Computed values

Crystal	Symmetry	System	Theory	Remark	Surface energy σ [J/m²]
Cs10CrO5(N3)5F(-111)	P1, triclinic	spin-unpolarized	r2SCAN+rVV10	perhaps lowered by a distortion	0.25
L12 Co3Pt(211)	-	-	r2SCAN meta-GGA	-	2.34
As2Se3(201)	P21/m, monoclinic	-	r2SCAN+D4	-	0.22
Li2C2(101)	Immm, orthorhombic	-	r2SCAN meta-GGA	-	0.35
ZrWN2	C2/m	(110) surface	r2SCAN meta-GGA	-	2.03
VCrAl(11-21)	P-3m1, trigonal	-	r2SCAN meta-GGA	-	2.35
ZrTiVMn3(02-21)	P-3m1, trigonal	-	r2SCAN meta-GGA	-	2.07
Co4(CN2)N3(102)	P-4m2, tetragonal	-	r2SCAN meta-GGA	-	1.08